MnZnS2 (11-20) (space group P3m1), top layer MnZnS2, then MnZnS2
functional: r²SCAN
surface energy: 0.57 J/m2

MgPd2Cu (space group Fm-3m), (110) surface, ending in MgPd2Cu over MgPd2Cu
functional: r²SCAN
work function: 4.25 eV

SrTiN2 (space group P4/nmm), O on N's site, site 2c at 0.25 0.25 0.68, in the growth that favours it most
functional: r2SCAN with HSE06 band edges
remark: further charges may be stable
formation energy with Fermi level at valence band top (charge +1): -1.55 eV
formation energy with Fermi level at valence band top (charge 0): 0.40 eV

Al8Cu4Er (space group I4/mmm), Nb as a dilute alloying solute
functional: r²SCAN
remark: it replaces Al
heat of solution at saturation: 1.94 eV
change of volume: 4.9 Å³ per solute atom

PdRuNb6 (111) (space group Pm-3), top layer Pd, then 3 Nb
functional: r²SCAN
work function: 3.71 eV

Zr2CO (24-1) (space group C2/c), top layer Zr2CO, then Zr2CO
functional: r²SCAN
surface energy: 1.60 J/m2

spinel MgYb2S4 (111), top layer half a plane of Yb, then Mg
functional: r²SCAN
outer atoms move out from slab middle (Yb): -0.15 Å

wurtzite AlN, yttrium atom occupying an aluminum lattice site
functional: PBE0
transition level above valence band (+1/0): 0.48 eV